the surface reaction RuO3_ads → RuO2_ads + O_ads on single-crystal Ru(10-11) was studied in rev-vdW-DF2, where its Ru-O distance in the transition state (breaking bond) equals 2.28 Å, its magnitude of the transition state's imaginary frequency (rigid slab) equals 183 cm-1, its net Bader charge on the adsorbate in the transition state equals -1.58 e and its zero-point correction to the forward barrier equals -0.02 eV.